| Compound | Symmetry | System | Theory | Remark | Principal ¹⁷⁷Hf hyperfine value (smallest in size) [MHz] | Principal ¹⁷⁷Hf hyperfine value (middle in size) [MHz] | Principal ¹⁷⁷Hf hyperfine value (largest in size) [MHz] |
|---|---|---|---|---|---|---|---|
| monoclinic HfO2 | P21/c | F on O's site next to interstitial H, charge +1, spin 1/2, on the O site with 3 Hf at a mean 2.08 Å, about C1 symmetry, nucleus: Hf with 7 O at 2.06 to 2.25 Å, 3.2 Å from the atom with the most spin | HSE | hardly checked against measurements for such a metal; this charge is never the stable one; the orbital term is left out, and may be large; the isotropic part lacks core polarization | -7.39 | -23.2 | -25.3 |